{"formula": "orthorhombic Mn2PtNi5", "sg": "Pmmm, #47", "case": "+1% uniaxial strain along [100]", "xc": "GGA-PBEsol", "lattice constant a [Å]": 3.612, "lattice constant b [Å]": 3.579, "lattice constant c [Å]": 7.100, "density [g/cm³]": 10.83, "mean distance to the nearest neighbour [Å]": 2.489, "shortest distance from Pt to its first shell of neighbours [Å]": 2.542}
{"formula": "rhombohedral PbCdTe2", "sg": "R-3m, #166", "case": "-1.2% uniaxial strain along [0001]", "xc": "r²SCAN", "lattice constant a [Å]": 4.479, "lattice constant c [Å]": 21.58, "density [g/cm³]": 7.637, "mean distance to the nearest neighbour [Å]": 3.108, "shortest distance from Te to its first shell of neighbours [Å]": 3.064, "longest distance from Te to its first shell of neighbours [Å]": 3.241}
{"formula": "HfSiO4", "sg": "F-43m", "observed": "HfSiO4 (zircon type (hafnon), I41/amd): density 6.95 g/cm³ (synthetic)", "xc": "GGA-PBE", "lattice constant a [Å]": 8.244, "density [g/cm³]": 3.207, "mean distance to the nearest neighbour [Å]": 1.684, "shortest distance from Hf to its first shell of neighbours [Å]": 1.937, "longest distance from Hf to its first shell of neighbours [Å]": 1.937}
{"formula": "tetragonal Sn5S2SeTe2", "sg": "I4mm, #107", "case": "at 3 GPa", "xc": "GGA-PBE", "lattice constant a [Å]": 4.257, "lattice constant c [Å]": 30.51, "density [g/cm³]": 5.956, "mean distance to the nearest neighbour [Å]": 2.825, "shortest distance from Te to its first shell of neighbours [Å]": 2.985, "longest distance from Te to its first shell of neighbours [Å]": 3.287}
{"formula": "Ag5CuSn2", "sg": "Pm", "case": "-1.2% uniaxial strain along [001]", "xc": "GGA-PBE", "lattice constant a [Å]": 5.174, "lattice constant b [Å]": 4.828, "lattice constant c [Å]": 5.957, "density [g/cm³]": 9.378, "mean distance to the nearest neighbour [Å]": 2.905, "shortest distance from Ag to its first shell of neighbours [Å]": 2.870}
{"formula": "trigonal TiMo3Fe8", "sg": "P3m1, #156", "case": "-0.5% uniaxial strain along [0001]", "xc": "LDA", "lattice constant a [Å]": 4.603, "lattice constant c [Å]": 7.415, "density [g/cm³]": 9.550, "mean distance to the nearest neighbour [Å]": 2.383, "shortest distance from Mo to its first shell of neighbours [Å]": 2.658, "longest distance from Mo to its first shell of neighbours [Å]": 2.839}
{"formula": "hexagonal ScTaFe4", "sg": "P-6m2, #187", "case": "no spin", "xc": "GGA-PBEsol", "lattice constant a [Å]": 4.719, "lattice constant c [Å]": 7.776, "density [g/cm³]": 9.948, "mean distance to the nearest neighbour [Å]": 2.465}
{"formula": "Rh2CdSn", "sg": "Fm-3m", "case": "at 2.5 GPa", "xc": "GGA-PBEsol", "lattice constant a [Å]": 6.335, "density [g/cm³]": 11.41, "mean distance to the nearest neighbour [Å]": 2.743, "shortest distance from Rh to its first shell of neighbours [Å]": 2.743, "longest distance from Rh to its first shell of neighbours [Å]": 2.743, "change in volume [%]": -1.344}
{"formula": "monoclinic InGaPAs", "sg": "Cm, #8", "case": "-0.75% uniaxial strain along [010]", "xc": "GGA-PBEsol", "lattice constant a [Å]": 13.52, "lattice constant b [Å]": 4.034, "lattice constant c [Å]": 11.60, "density [g/cm³]": 5.063, "mean distance to the nearest neighbour [Å]": 2.434, "shortest distance from P to its first shell of neighbours [Å]": 2.356}
{"formula": "trigonal C2Si", "sg": "P3m1, #156", "case": "-2.4% biaxial strain in the (0001) plane", "xc": "GGA-PBE", "lattice constant a [Å]": 2.871, "lattice constant c [Å]": 7.249, "density [g/cm³]": 3.345, "mean distance to the nearest neighbour [Å]": 1.705, "shortest distance from Si to its first shell of neighbours [Å]": 1.800, "longest distance from Si to its first shell of neighbours [Å]": 1.895}
{"formula": "CrMoO6", "case": "two-dimensional structure", "xc": "r²SCAN", "lattice constant a [Å]": 3.526, "lattice constant b [Å]": 3.991, "mean distance to the nearest neighbour [Å]": 1.702, "height between the outermost atoms [Å]": 6.048, "shortest distance from Cr to its first shell of neighbours [Å]": 1.578, "longest distance from Cr to its first shell of neighbours [Å]": 1.599}
{"formula": "monoclinic Ta2NbN3", "sg": "Cm, #8", "case": "-2.4% biaxial strain in the (001) plane", "xc": "GGA-PBE", "lattice constant a [Å]": 7.541, "lattice constant b [Å]": 2.884, "lattice constant c [Å]": 5.956, "density [g/cm³]": 13.00, "mean distance to the nearest neighbour [Å]": 2.183, "shortest distance from Ta to its first shell of neighbours [Å]": 2.179}